First-principles data

Formula & Space group & Method & Remark & Energy above the convex hull [meV/atom] & Theoretical density [g/cc] & Total moment (4f moments not included) [μB per formula unit] \\
\hline
LiTb2FeO6 & No. 148 & r2SCAN+U & 4f levels left out & 41 & 7.62 & 0.00 \\